Computed values

| Formula | Space group | experimental value | Method | Result |
|---|---|---|---|---|
| TlSbF8 | Amm2 | - | PET-MAD-S 1.6 (machine-learned potential) | shear modulus (Hill average) 16.38 GPa; Young's modulus (Hill average) 44.25 GPa; Poisson's ratio (Hill average) 0.351; longitudinal speed of sound in a polycrystal 3.519 km/s; transverse speed of sound in a polycrystal 1.685 km/s; elastic Debye temperature 235.4 K |
| SiC | P3m1 | SiC (hexagonal, P63mc): Young's modulus 448 GPa; SiC (phase not stated): shear modulus 168.3 GPa (298 K, sample density 3.128 g/cm3) | DFT (r2SCAN) | shear modulus (Hill average) 181.3 GPa; Young's modulus (Hill average) 424.9 GPa; elastic constant C11 510.3 GPa; elastic constant C12 99.63 GPa; elastic constant C13 42.85 GPa |